DFT results

DFT (PBEsol) predicts that hexagonal ScGaO3 (P63/mmc) (biaxially strained by -1.2% in the (11-20) plane) has an energy relative to the unstrained cell of 2.856 meV/atom and a mean in-plane stress, positive in tension of -3.445 GPa.

SevenNet-l3i5 (machine-learned potential) predicts that Mg4PdZn (C2/m) (+1% uniaxial strain along [010]) (remark: doubtful: it relaxed to a cell whose proportions differ from the given one's by over 8%) has an energy relative to the unstrained cell of 0.123 meV/atom and a uniaxial stress, positive in tension of 0.208 GPa.